Calculated properties

Formula & Symmetry & System & Method & Remark & Result \\
\hline
alpha-GeSe & Pnma & electrons & HSE06 + SOC & - & Seebeck coefficient S at T = 300 K and doping concentration 1e+18 cm⁻³ -496 μV K⁻¹; Seebeck coefficient S at T = 300 K and doping concentration 1e+19 cm⁻³ -308 μV K⁻¹; Seebeck coefficient S at T = 300 K and doping concentration 1e+20 cm⁻³ -163 μV K⁻¹; Seebeck coefficient S at T = 300 K and doping concentration 1e+21 cm⁻³ -43 μV K⁻¹ \\
monoclinic Ba1 P3 & C2/m & holes & r2SCAN + SOC & The undoped crystal's own electrons and holes change the coefficient by 10 μV/K or more up to 10¹⁸ per cm³ at 600 K and up to 10¹⁹ at 900 K, and the second set's often at heavier doping and lower temperature too. Those values, of which some even have their sign reversed, hang on the gap, and on giving electrons and holes the same relaxation time. r2SCAN usually makes a gap too narrow. HSE06 gives these bands a gap of 1.16 eV & Seebeck coefficient S at T = 300 K and doping concentration 1e+18 cm⁻³ 592 μV K⁻¹; Seebeck coefficient S at T = 300 K and doping concentration 1e+19 cm⁻³ 396 μV K⁻¹; Seebeck coefficient S at T = 300 K and doping concentration 1e+20 cm⁻³ 214 μV K⁻¹; Seebeck coefficient S at T = 300 K and doping concentration 1e+21 cm⁻³ 94 μV K⁻¹ \\
tetragonal Ba2 Cl1 In1 O3 & P4/nmm & holes & HSE06 + SOC & - & Seebeck coefficient S at T = 300 K and doping concentration 1e+18 cm⁻³ 546 μV K⁻¹; Seebeck coefficient S at T = 300 K and doping concentration 1e+19 cm⁻³ 348 μV K⁻¹; Seebeck coefficient S at T = 300 K and doping concentration 1e+20 cm⁻³ 152 μV K⁻¹; Seebeck coefficient S at T = 300 K and doping concentration 1e+21 cm⁻³ 23 μV K⁻¹ \\
alpha-La$_{2}$S$_{3}$ & - & electrons & r2SCAN + SOC & - & Seebeck coefficient S at T = 300 K and doping concentration 1e+18 cm⁻³ -402 μV K⁻¹; Seebeck coefficient S at T = 300 K and doping concentration 1e+19 cm⁻³ -212 μV K⁻¹; Seebeck coefficient S at T = 300 K and doping concentration 1e+20 cm⁻³ -68 μV K⁻¹ \\
tetragonal Ag1 Cu1 La2 O2 S2 & P$\bar{4}$m2 & electrons & HSE06 + SOC & - & Seebeck coefficient S at T = 300 K and doping concentration 1e+18 cm⁻³ -368 μV K⁻¹; Seebeck coefficient S at T = 300 K and doping concentration 1e+19 cm⁻³ -182 μV K⁻¹; Seebeck coefficient S at T = 300 K and doping concentration 1e+20 cm⁻³ -55 μV K⁻¹ \\
tetragonal O4 Sn1 Zr1 & I$\bar{4}$m2 & electrons & HSE06 + SOC & - & Seebeck coefficient S at T = 300 K and doping concentration 1e+18 cm⁻³ -401 μV K⁻¹; Seebeck coefficient S at T = 300 K and doping concentration 1e+19 cm⁻³ -210 μV K⁻¹; Seebeck coefficient S at T = 300 K and doping concentration 1e+20 cm⁻³ -67 μV K⁻¹ \\
monoclinic S3 Ta1 & P2$_{1}$/m & holes & r2SCAN + SOC & The undoped crystal's own electrons and holes change the coefficient by 10 μV/K or more up to 10¹⁹ per cm³ at 300 K, up to 10²⁰ at 600 K and up to 10²⁰ at 900 K, and the second set's often at heavier doping and lower temperature too. Those values, of which some even have their sign reversed, hang on the gap, and on giving electrons and holes the same relaxation time. r2SCAN usually makes a gap too narrow. HSE06 gives these bands a gap of 0.49 eV & Seebeck coefficient S at T = 300 K and doping concentration 1e+18 cm⁻³ 97 μV K⁻¹; Seebeck coefficient S at T = 300 K and doping concentration 1e+19 cm⁻³ 360 μV K⁻¹; Seebeck coefficient S at T = 300 K and doping concentration 1e+20 cm⁻³ 223 μV K⁻¹; Seebeck coefficient S at T = 300 K and doping concentration 1e+21 cm⁻³ 67 μV K⁻¹ \\
triclinic Ba2 O10 P2 U1 & P$\bar{1}$ & holes & r2SCAN + SOC & The holes are so heavy that they may hop rather than move in bands, which the calculation assumes & Seebeck coefficient S at T = 300 K and doping concentration 1e+18 cm⁻³ 712 μV K⁻¹; Seebeck coefficient S at T = 300 K and doping concentration 1e+19 cm⁻³ 514 μV K⁻¹; Seebeck coefficient S at T = 300 K and doping concentration 1e+20 cm⁻³ 314 μV K⁻¹; Seebeck coefficient S at T = 300 K and doping concentration 1e+21 cm⁻³ 104 μV K⁻¹ \\
monoclinic As1 I1 Se1 & P2$_{1}$/c & electrons & r2SCAN + SOC & - & Seebeck coefficient S at T = 300 K and doping concentration 1e+18 cm⁻³ -514 μV K⁻¹; Seebeck coefficient S at T = 300 K and doping concentration 1e+19 cm⁻³ -319 μV K⁻¹; Seebeck coefficient S at T = 300 K and doping concentration 1e+20 cm⁻³ -151 μV K⁻¹; Seebeck coefficient S at T = 300 K and doping concentration 1e+21 cm⁻³ -51 μV K⁻¹ \\
Cu2SiS3 & Cmc21 & electrons & HSE06 + SOC & - & Seebeck coefficient S at T = 300 K and doping concentration 1e+18 cm⁻³ -538 μV K⁻¹; Seebeck coefficient S at T = 300 K and doping concentration 1e+19 cm⁻³ -342 μV K⁻¹; Seebeck coefficient S at T = 300 K and doping concentration 1e+20 cm⁻³ -161 μV K⁻¹; Seebeck coefficient S at T = 300 K and doping concentration 1e+21 cm⁻³ -48 μV K⁻¹ \\
monoclinic O9 S2 Zn3 & P2$_{1}$/m & electrons & HSE06 + SOC & - & Seebeck coefficient S at T = 300 K and doping concentration 1e+18 cm⁻³ -393 μV K⁻¹; Seebeck coefficient S at T = 300 K and doping concentration 1e+19 cm⁻³ -203 μV K⁻¹; Seebeck coefficient S at T = 300 K and doping concentration 1e+20 cm⁻³ -63 μV K⁻¹ \\
Ca2Sb2S5 & P21/c & holes & r2SCAN + SOC & - & Seebeck coefficient S at T = 300 K and doping concentration 1e+18 cm⁻³ 498 μV K⁻¹; Seebeck coefficient S at T = 300 K and doping concentration 1e+19 cm⁻³ 300 μV K⁻¹; Seebeck coefficient S at T = 300 K and doping concentration 1e+20 cm⁻³ 113 μV K⁻¹; Seebeck coefficient S at T = 300 K and doping concentration 1e+21 cm⁻³ 37 μV K⁻¹ \\